First-principles data

r²SCAN+rVV10 predicts that the etch step (*O)SiF3 + SF4(g) → *OSF3 + SiF4(g) (SF4 breaking the last Si-O back bond; once the site has reacted with 2 HF) on amorphous SiO2 with a surface OH concentration of 4.1 × 10¹⁴ cm⁻² (Si site with initial Si-F bond lengths of 1.56, 1.57 and 1.57 Å and Si-O of 1.60 Å, cleavage of the 1.60 Å bond, 1.45 nm² surface cell) (remark: one patch of a glass that a learned potential made; one site of one small amorphous model; the surface is metastable, as it has a lower form) has an energy of the highest occupied state of the initial slab, referenced to vacuum of -8.19 eV, an energy of the lowest unoccupied state of the initial slab, referenced to vacuum of -1.76 eV, an E_HOMO of the reacted slab (E_vac = 0, any gas product removed) of -7.72 eV and a vacuum-aligned lowest unoccupied level of the product slab, free of gaseous products of -2.42 eV.